formula & symmetry & case & theory & remark & surface energy [J/m2] \\
\hline
TaCuZn2 & P4mm & (110) surface, 4.0 Å film & mBEEF & doubtful: it includes the strain energy of another functional's geometry & 1.59 \\
SrMoNiP$_{2}$(1 0 0) surface & #119 & 3.9-Å-thick slab & TM & doubtful: it includes the strain energy of another functional's geometry & 1.49 \\
InGa$_{2}$AlP$_{4}$(11$\bar{2}$0) surface & #156 & 5.9-Å-thick slab & r2SCAN+SOC & doubtful: it includes the strain energy of another functional's geometry & 0.81 \\
MgSnPAs & Cc & (010) surface, 8.5 Å film & optPBE-vdW & doubtful: it includes the strain energy of another functional's geometry & 0.72 \\
IrNi$_{4}$(1 0 0) surface & #87 & 8.4-Å-thick slab & optPBE-vdW & doubtful: it includes the strain energy of another functional's geometry & 2.53 \\
CaMg2Cu2 & C2/m & (001) surface, 10.0 Å film & MS-B86bl & doubtful: it includes the strain energy of another functional's geometry & 0.87 \\
Ir$_{2}$Co$_{5}$(0 0 1) surface & #12 & 5.6-Å-thick slab & r²SCAN & - & 2.44 \\
TlCoCl3 & P63/mmc & (10-10) surface, 11.7 Å film & GGA-PBEsol & - & 0.07 \\
MgRh$_{4}$Zn$_{3}$(11$\bar{2}$0) surface & #166 & 4.2-Å-thick slab & GGA-PBEsol & - & 1.86 \\
tetragonal thallium monosulfide(1 0 1) surface & #140 & 10.2-Å-thick slab & PET-OMAD-S (machine-learned potential) & - & 0.32 \\
Co$_{3}$PdNi$_{2}$(11$\bar{2}$0) surface & #156 & 6.3-Å-thick slab & GGA-PBEsol & - & 2.39 \\
La2PtGa & P21/m & (010) surface, 10.8 Å film & HSE06 & doubtful: it includes the strain energy of another functional's geometry & 0.91 \\
KBaSb(11$\bar{2}$0) surface & #194 & 11.9-Å-thick slab & MS2 & doubtful: it includes the strain energy of another functional's geometry & 0.45 \\
Ti$_{3}$Pt$_{2}$PdZn$_{2}$Al(0 1 0) surface & #38 & 6.4-Å-thick slab & r²SCAN & - & 2.23 \\
TlInTiF$_{6}$(0 1 0) surface & #8 & 6.0-Å-thick slab & HSE06 & - & 0.05 \\
TiSi$_{2}$C$_{3}$(1 0 0) surface & #44 & 9.4-Å-thick slab & PET-OMat-S+D3(BJ) (machine-learned potential) & - & 2.44 \\
YRuO$_{4}$(0 0 1) surface & #14 & 3.6-Å-thick slab & HSE06 & doubtful: it includes the strain energy of another functional's geometry & 0.80 \\
LaScNiP2 & P63mc & (10-10) surface, 10.4 Å film & MACE-MPA-0 (machine-learned potential) & - & 1.63 \\
TiNb$_{2}$Ru$_{3}$(10$\bar{1}$0) surface & #164 & 11.4-Å-thick slab & r2SCAN+D3(BJ) & - & 2.87 \\
SrAu$_{2}$Zn$_{2}$(1 0 0) surface & #129 & 4.5-Å-thick slab & GAM & doubtful: it includes the strain energy of another functional's geometry & 0.44 \\
CaTi$_{2}$Ga$_{4}$(1 0 0) surface & #139 & 10.2-Å-thick slab & SCAN+rVV10 & doubtful: it includes the strain energy of another functional's geometry & 1.73 \\
iron monoaluminide(0 0 1) surface & #74 & 12.2-Å-thick slab & r2SCAN+rVV10 & - & 1.93 \\
Li$_{4}$SeO$_{5}$(0 0 1) surface & #15 & 7.8-Å-thick slab & LDA & doubtful: it includes the strain energy of another functional's geometry & 0.90 \\
MgPtIn(1 0 0) surface & #107 & 5.2-Å-thick slab & r²SCAN & - & 1.26 \\
MgAu$_{2}$AgAl$_{2}$(10$\bar{1}$0) surface & #164 & 3.9-Å-thick slab & N12 & doubtful: it includes the strain energy of another functional's geometry & 1.24 \\
Cs$_{2}$WO$_{2}$F$_{4}$(0 1 0) surface & #12 & 9.2-Å-thick slab & MACE-MPA-0+D3(BJ) (machine-learned potential) & - & 0.43 \\
MgLa$_{2}$SnO$_{6}$(11$\bar{2}$0) surface & #148 & 8.5-Å-thick slab & HSE06 & - & 1.11 \\
Pd$_{5}$Au(1 0 0) surface & #12 & 9.0-Å-thick slab & EAM (force field) & - & 1.40 \\
Sr$_{6}$ZnBi$_{2}$(10$\bar{1}$0) surface & #189 & 22.9-Å-thick slab & LDA & doubtful: it includes the strain energy of another functional's geometry & 0.65 \\
MgCdTe$_{2}$(1 1 0) surface & #26 & 7.9-Å-thick slab & r2SCAN+D4 & - & 0.36 \\
Rh$_{3}$Co$_{4}$(11$\bar{2}$0) surface & #166 & 3.9-Å-thick slab & GGA-PBEsol & - & 2.69 \\
ScZrAl(1 0 0) surface & #107 & 11.0-Å-thick slab & r2SCAN+SOC & doubtful: it includes the strain energy of another functional's geometry & 1.78 \\